First-principles data

formula; space group; system; observed; functional; remark; result
tetragonal MnTe; #136; -; MnTe (NiAs type, P63/mmc): optical gap = 1.3 eV (approximate value); GGA-PBEsol; not the ground state; calculated band gap 0.00 eV
cubic TaNa3S4; #215; -; -; SOGGA; -; static dielectric constant 3.1
SrEuCu2As2; P-3m1; -; -; r²SCAN; -; magnetic moment 1.17 μB per atom
monoclinic BiSeBr; #11; -; -; r2SCAN+D3(BJ); -; volume 32.1 Å³ per atom
MgYCo4; F-43m; -; -; GGA-PBEsol; -; bulk modulus 138 GPa
rhombohedral As2S2Te; #160; -; -; rev-vdW-DF2; -; calculated band gap 0.74 eV
magnesite (MgCO3); R-3c; at 10 GPa; MgCO3 (calcite type, R-3c) at ambient pressure: refractive index = 1.634 (geometric mean of ordinary (twice) and extraordinary indices); HSE06+BSE; -; "binding energy of the lowest direct exciton 3.238 eV; energy of the lowest bright exciton 5.825 eV; refractive index at 589 nm with excitons 1.719"
SrCa3S4; P4/mmm; -; -; r²SCAN; -; calculated band gap 2.83 eV
tetragonal Zn4SSe2Te; #121; under uniaxial strain of -3% in the [001] direction; -; r2SCAN+rVV10+SOC; -; "energy relative to the unstrained cell 3.086 meV/atom; uniaxial stress, positive in tension -1.379 GPa"
TiSi3C4; P3m1; -; -; MS-B86bl; -; formation energy -0.17 eV per atom
orthorhombic Al2Co3Ge2; #71; (100) in-plane biaxial strain of +1%; -; r²SCAN; -; volume 12.8 Å³ per atom
MoPt2-type Pt2W; -; pressurized to 4 GPa; -; EAM (force field); -; volume 15.8 Å³ per atom